Computed values

Mg-doped cubic GaN (10^16 cm⁻³) grown at 850 °C with an anion share of 0.8; our DFT code (r²SCAN); Fermi level at room temperature 0.239 eV; acceptor binding energy 0.127 eV
GeO2 doped to 10^15.8 cm⁻³ with gallium, grown at 1000 °C in 10^0 bar of hydrogen with the anion chemical potential a fraction 0.9 of the way from the anion-poor to the anion-rich limit, and subsequently annealed at 1000 °C; VASP (PBEsol with hybrid band edges) (remark: hydrogen from H2 or its compound with the anion, whichever gives it the lower chemical potential); Fermi level at room temperature 0.557 eV; decimal logarithm of the solubility in atoms per cubic centimetre 18.45; chemical-potential supersaturation -1.31 eV
ZnO doped to 10^17 cm⁻³ with lithium, grown at 1300 °C in 10^0 bar of hydrogen with the anion chemical potential a fraction 0.95 of the way from the anion-poor to the anion-rich limit, and subsequently annealed at 950 °C; our DFT code (r²SCAN) (remark: hydrogen from H2 or its compound with the anion, whichever gives it the lower chemical potential); Fermi level at room temperature 0.205 eV; decimal logarithm of the solubility in atoms per cubic centimetre 21.27; chemical-potential supersaturation -1.94 eV